At the r²SCAN+rVV10 level, HCOOH adsorbed on amorphous SiO2 functionalized with Si-CH3 groups at 4.1 per nm² (coverage 0.69 per nm², reacted: C2H5O2 (with CH3 from the surface, on Si)) (remark: not checked against measurements; one small patch, and a learned potential made the glass; other products may be lower) shows an E_ads for reactive adsorption from the gas phase (negative if exothermic) of -1.24 eV.
According to HSE06-D3//r²SCAN+rVV10, HfCp2Me2 adsorbed on Si(100)-(2×1), with one Cl on each dimer atom (coverage 0.85 per nm², reacted: split into HfC11H13Cl (with Cl from the surface, unbound) and CH3 (on Si), 1 Hf-C bond opened) (remark: not checked against measurements; other products may be lower) has an E_ads for reactive adsorption from the gas phase (negative if exothermic) of -2.01 eV.
According to rev-vdW-DF2, Ru(C5H5)2 adsorbed on the clean Ni(111) surface (coverage 1.20 per nm², reacted: split into RuC10H9 (on Ni) and H (on Ni), 1 C-H bond opened) (remark: the same calculation in r2SCAN+rVV10 missed its lab check; other products may be lower) has an E_ads for reactive adsorption from the gas phase (negative if exothermic) of -1.25 eV.
At the HSE06-D3//r²SCAN+rVV10 level, HBr adsorbed on amorphous HfO2 with 6.7 F per nm² (coverage 0.84 per nm², reacted: split into Br (on Hf) and H (on O), 1 Br-H bond opened) (remark: not checked against measurements; one small patch, and a learned potential made the glass; the surface is metastable, as it has a lower form; other products may be lower) shows an E_ads for reactive adsorption from the gas phase (negative if exothermic) of -1.62 eV.
At the r²SCAN+rVV10 level, Al(NMe2)3 adsorbed on amorphous Al2O3 with 7.2 OH per nm² (coverage 0.90 per nm², reacted: AlC6H19N3 (with H from the surface, on Al and O)) (remark: not checked against measurements; one small patch, and a learned potential made the glass; counts from the monomer, though the vapour can be largely dimers; the surface is metastable, as it has a lower form; other products may be lower) shows an E_ads for reactive adsorption from the gas phase (negative if exothermic) of -3.39 eV.
According to RPBE-D3//r²SCAN+rVV10, GaN(10-10) with one NH2 on each top Ga and one H on each top N, with adsorbed HF (coverage 1.01 per nm², reacted: split into F (unbound) and H (on N), 1 F-H bond opened) (remark: not checked against measurements; other products may be lower) has an E_ads for reactive adsorption from the gas phase (negative if exothermic) of -1.04 eV.
At the vdW-DF2 level, DEZn adsorbed on clean Cu(111) (coverage 0.67 per nm², reacted: split into ZnC2H5 (on Cu) and C2H5 (on Cu), 1 Zn-C bond opened) (remark: the same calculation in r2SCAN+rVV10 missed its lab check; other products may be lower) shows an E_ads for reactive adsorption from the gas phase (negative if exothermic) of -0.60 eV.
At the HSE06-D3//r²SCAN+rVV10 level, dicobalt hexacarbonyl tert-butylacetylene adsorbed on hydroxylated monoclinic ZrO2(-111), with 4.5 bridging OH per nm² (coverage 0.75 per nm², reacted: 1 of its O on 1 Zr, 1 of its Co on 1 O, rearranged, and in the adsorbate 1 Co-C bond opened and 1 C-C and 1 Co-C bonds formed, and in the surface 1 Zr-O bond opened) (remark: not checked against measurements; other products may be lower) shows an E_ads for reactive adsorption from the gas phase (negative if exothermic) of -1.83 eV.
According to r²SCAN+rVV10, HBr adsorbed on hydroxylated wurtzite ZnO(0001), with 5.6 bridging OH per nm² (coverage 0.92 per nm², reacted: split into Br (on Zn) and H (on O), 1 Br-H bond opened) (remark: not checked against measurements; the slab has an unscreened polarization field; other products may be lower) has an E_ads for reactive adsorption from the gas phase (negative if exothermic) of -2.63 eV.
At the rev-vdW-DF2 level, SiI4 adsorbed on a bare NiAl(110) slab (coverage 1.08 per nm², reacted: split into Si (on Al and Ni) and 4 × I (on Al and Ni), 4 I-Si bonds opened) (remark: the same calculation in r2SCAN+rVV10 missed its lab check; other products may be lower) shows an E_ads for reactive adsorption from the gas phase (negative if exothermic) of -3.38 eV.
According to r²SCAN+rVV10, GeH4 on p(2×2)-O/Ru(0001), 0.25 ML O in hcp hollows (coverage 0.99 per nm², reacted: split into GeH3 (on Ru) and H (on Ru), 1 Ge-H bond opened) (remark: not checked against measurements) has an E_ads for reactive adsorption from the gas phase (negative if exothermic) of -2.05 eV.
At the RPBE-D3//r²SCAN+rVV10 level, N2O on Si0.5Ge0.5(100) with Si–OH and Ge–H on every dimer, arranged on alternate sides of the row (coverage 0.82 per nm², reacted: split into N2 (unbound) and O (on Si), 1 N-O bond opened) (remark: not checked against measurements; one random arrangement of the alloy; other products may be lower) shows an E_ads for reactive adsorption from the gas phase (negative if exothermic) of -3.95 eV.
At the rev-vdW-DF2//r²SCAN+rVV10 level, XeF2 adsorbed on bare AlN(10-10) (coverage 1.08 per nm², reacted: split into Xe (on Al) and 2 × F (on Al), 2 Xe-F bonds opened) (remark: not checked against measurements) shows an E_ads for reactive adsorption from the gas phase (negative if exothermic) of -6.18 eV.
At the HSE06-D3//r²SCAN+rVV10 level, HBr adsorbed on the clean, buckled-dimer Ge(100)-p(2×2) surface (coverage 0.78 per nm², reacted: split into Br (on Ge) and H (on Ge), 1 Br-H bond opened) (remark: the same calculation in r2SCAN+rVV10 missed its lab check) shows an E_ads for reactive adsorption from the gas phase (negative if exothermic) of -2.14 eV.
At the HSE06-D3//r²SCAN+rVV10 level, Zr(NEtMe)4 adsorbed on amorphous InGaZnO4 with 6.9 OH per nm² (coverage 0.43 per nm², reacted: ZrC12H33N4 (with H from the surface, on Ga and O)) (remark: not checked against measurements; one small patch, and a learned potential made the glass; the surface is metastable, as it has a lower form; other products may be lower) shows an E_ads for reactive adsorption from the gas phase (negative if exothermic) of -3.62 eV.
According to vdW-DF2, thiophene adsorbed on bare Mo(110) (coverage 0.89 per nm², reacted: its S on 2 Mo, 1 of its C on 3 Mo, 3 of its C on 1 Mo, 1 of its H on 1 Mo, rearranged, and in the adsorbate 1 S-C bond opened) (remark: the same calculation in r2SCAN+rVV10 missed its lab check; other products may be lower) has an E_ads for reactive adsorption from the gas phase (negative if exothermic) of -2.66 eV.